Simulation summary

Calculations on the (001) surface of Ra2PdO3 [Immm] (13.5 Å film) with PBEsol yield a N(E) within ~0.2 eV of E$_F$ of 0.168 states/eV per atom. Calculations on a (001) film of IrPt (about 8 Å thick, with Rh for the outermost Ir) with r2SCAN yield a work function of 5.36 eV. With optB86b-vdW, we obtain for a (100) slab of HfVGa (about 9 Å thick (on the ordered crystal's own axes)) a N(E) within ~0.2 eV of E$_F$ of 1.083 states/eV per atom. Calculations on ScIn$_2$AlN$_4$ [Pm, no. 6] with rSCAN yield a CBM effective mass of 0.24 m_0.